Within r2SCAN+rVV10, C12H22N10O8 (P-1) is found to have an elastic constant (C24) of 1.8 GPa, an elastic constant (C25) of 0.7 GPa, an elastic constant (C26) of -1.8 GPa, an elastic constant (C34) of -5.0 GPa, an elastic constant (C35) of 5.9 GPa and an elastic constant (C36) of 4.4 GPa.

Zn<sub>3</sub>Pd<sub>2</sub>Mg<sub>3</sub> (Cmcm) was studied in r²SCAN, where its mean Bader charge (Mg) equals 1.54 e, its mean Bader charge (Pd) equals -1.56 e and its mean Bader charge (Zn) equals -0.50 e.